Simulation summary

With r2SCAN meta-GGA, we obtain for ScKO2 (R-3m) (window: 100 140) a ν of the strongest IR band within 100–140 cm⁻¹ of 128 cm⁻¹, an integrated intensity of the strongest infrared band in the 100–140 cm⁻¹ region of 2 km/mol per formula unit, a summed intensity of all IR-active modes within 100–140 cm⁻¹ per unit volume of 0.03 km/mol per Å³, an intensity of the strongest IR band in the 100–140 cm⁻¹ region relative to the total IR intensity at all frequencies of 0.0 % and a maximum phonon frequency ω_max at the Gamma point (no NAC) of 534 cm⁻¹.